Calculated properties

At the r2SCAN shifted to the HSE06 gap level, GaInMgO4 in R3m shows a n⊥c (λ = 589 nm) of 1.90 and a refractive index nc at 589 nm of 1.87.
At the r2SCAN+rVV10 level, LiPaS6Sb2 in R3 shows a formation energy relative to the convex hull of 71 meV/atom, a cohesive energy Ec of 4.21 eV atom⁻¹, a mass per unit volume of 4.44 g/cm3 and a DFT+SOC formation energy of -0.954 eV atom⁻¹.